DFT results

1. dimerized silicon (100)-(2×1) with one Si–H bond per dimer atom, reaction Si-H* + TaF5 → Si-TaF4* + HF (ligand exchange on a hydrogen-ended surface), cell area 1.18 nm²: HSE06-D3(BJ)//r²SCAN+rVV10 (remark: not checked against measurements) barrier height ΔE‡ referenced to the adsorbed reactant state 1.68 eV, transition-state energy relative to the separated reactants 1.03 eV, reverse activation energy relative to the adsorbed products 0.38 eV, largest energy rise from any state to any later state along the reaction coordinate, including product desorption 1.68 eV
2. otherwise clean Si(001)-2×1, with its top layer of Ge, reaction AsH* → As* + H* (decomposition of an adsorbed fragment; the group's H moves to a surface Ge atom that is two bonds from its site) bridging the two atoms of one dimer (Ge and Ge), 2.36 nm² cell: RPBE//r²SCAN+rVV10 (remark: r2SCAN+rVV10 missed its lab check on barriers; the path was followed in a higher electronic state) barrier height ΔE‡ 0.96 eV, barrier ΔE‡ to the back reaction 0.48 eV
3. otherwise clean GaN(10-10), with one Mg atom in the nearest like top site that isn't bonded to the site, reaction NH3(g) + CH3* → NH2* + CH4(g) (exchange with a surface group; the molecule's H atom bonds to the surface group's C atom, and the rest of the molecule stays on the surface) at a surface Ga atom, a neighbouring N bears H, 1.32 nm² cell: r²SCAN+rVV10 (remark: not checked against measurements) forward reaction barrier from the adsorbed state 1.57 eV, transition-state energy relative to the separated reactants -0.07 eV, reverse activation energy from the adsorbed products 0.92 eV
4. hydroxylated α-cristobalite SiO₂(101) (single silanols, 4.9 OH/nm²), reaction O-SnCl3* + H2O → O-SnCl2(OH)* + HCl (co-reactant's ligand exchange; following O-H* + SnCl4 → O-SnCl3* + HCl; the grafted Sn is bonded to one O of the surface), cell area 1.63 nm²: HSE06-D3(BJ)//r²SCAN+rVV10 (remark: r2SCAN+rVV10 missed its lab check on barriers) barrier height ΔE‡ referenced to the adsorbed reactant state 1.01 eV, transition-state energy relative to the separated reactants -0.03 eV, reverse activation energy relative to the adsorbed products 0.11 eV, largest energy rise from any state to any later state along the reaction coordinate, including product desorption 1.40 eV
5. hydroxylated m-HfO₂(-111) surface with 2.3 nm⁻² terminal and 2.3 nm⁻² bridging OH, reaction O-H* + O-SiCl3* → (O)2SiCl2* + HCl (later ligand exchange; following O-H* + SiCl4 → O-SiCl3* + HCl; the grafted Si is bonded to two O of the surface), cell area 1.31 nm²: HSE06-D3(BJ)//r²SCAN+rVV10 (remark: r2SCAN+rVV10 missed its lab check on barriers; other bonds change too; the forward barrier counts from a state in which a bond has already changed; the saddle may be that of another motion) activation energy barrier relative to an intermediate state 1.30 eV, reverse barrier from an intermediate 0.52 eV
6. β-phase Si₃N₄ (0001) surface functionalized with NH₂ at 6.0 groups/nm² and NH at 6.0 groups/nm², etch step (*N)2Si(OH)2 + H2O(g) + H2O(g) → (*N)Si(OH)3 + *NH + H2O(g) (H2O breaking the Si-N back bond, with a second H2O as the proton's relay; once the site has reacted with 1 H2O; the site also has a dative bond to *NH2), cell area 1.50 nm²: rev-vdW-DF2//r²SCAN+rVV10 (remark: r2SCAN+rVV10 missed its lab check on barriers; a higher saddle may lie on the way; a lower path may exist; includes the relief of any strain from the step before; other bonds change too) ΔE‡ from an intermediate 2.12 eV, transition-state energy relative to the separated reactants 0.90 eV, reverse activation energy relative to the adsorbed products 2.61 eV
7. hydroxylated rutile SnO₂(110) with 4.7 terminal and 4.7 bridging OH groups per nm², reaction O-ZnEt* + H2O → O-Zn(OH)* + C2H6 (co-reactant's ligand exchange; following O-H* + ZnEt2 → O-ZnEt* + C2H6; the grafted Zn is bonded to one O and one OH of the surface), 1.29 nm² supercell: RPBE//r²SCAN+rVV10 (remark: r2SCAN+rVV10 missed its lab check on barriers; a lower path may exist; sensitive to the slab's thickness) forward reaction barrier from the adsorbed state 1.11 eV, transition-state energy relative to the separated reactants 0.84 eV
8. pristine RuO₂(110) surface, etch step CH3F(g) → CH3 (on 1 Ru) + F (on 1 Ru) (CH3F breaking its C-F bond), 1.18 nm² supercell: rev-vdW-DF2//r²SCAN+rVV10 (remark: not checked against measurements; its electronic state is in doubt; r2SCAN+rVV10's magnetism here may be an artefact) intrinsic barrier from the adsorbed state 1.40 eV, transition-state energy relative to the separated reactants 0.65 eV, activation barrier in the reverse direction 1.39 eV
9. Ge(001) surface with a 2×1 surface unit cell and Cl termination, reaction Ge2H6(g) + Cl* → GeH3* + GeH3Cl(g) (exchange with a surface group; the two bonds swap partners) at a surface Ge atom, 2.56 nm² supercell: HSE06-D3(BJ)//r²SCAN+rVV10 (remark: not checked against measurements; a higher saddle may lie on the way; the saddle covers only a later part of the step) forward reaction barrier from the adsorbed state 1.93 eV, transition-state energy relative to the separated reactants 1.61 eV, overall barrier height, largest energy difference between any state and a later, higher one, counting desorption 1.93 eV
10. β-ZrF4(100), ligand transfer F* + TiCl4 → Cl* + TiFCl3, which hands Cl to a top Zr atom (originally bonded to 6 F; already with 1 Cl in place of as many F), 1.54 nm² cell: rev-vdW-DF2//r²SCAN+rVV10 (remark: r2SCAN+rVV10 missed its lab check on barriers; a higher saddle may lie on the way; a lower path may exist) intrinsic barrier from the adsorbed state 0.93 eV, transition-state energy relative to the separated reactants 0.46 eV, reverse activation energy from the adsorbed products 0.56 eV, maximum energy climb along the path through desorption, from any state to a later one 0.93 eV
11. 2×1-reconstructed clean Ge(001), reaction Si2H6(g) → Si2H5* + H* (dissociative adsorption; Si2H5 goes to the Ge atom and H to the B atom) at the two atoms of one dimer (bare Ge and bare B), 2.56 nm² supercell: RPBE//r²SCAN+rVV10 (remark: r2SCAN+rVV10 missed its lab check on barriers; a barrierless path may exist; one fragment hasn't reached its own site) forward reaction barrier from the adsorbed state 0.04 eV, transition-state energy relative to the separated reactants 0.45 eV, energetic span δE, max(Ej − Ei) with state j after state i 0.45 eV
12. clean Ge(001)-2×1, reaction SbH3(g) → SbH2* + H* (dissociative adsorption; SbH2 goes to the Ge atom and H to the Sn atom) at the two atoms of one dimer (bare Ge and bare Sn), 2.56 nm² cell: rev-vdW-DF2//r²SCAN+rVV10 (remark: r2SCAN+rVV10 missed its lab check on barriers; a barrierless path may exist; a lower path may exist) forward reaction barrier from the adsorbed state 0.75 eV, transition-state energy relative to the separated reactants 0.10 eV, ΔE‡_rev 1.34 eV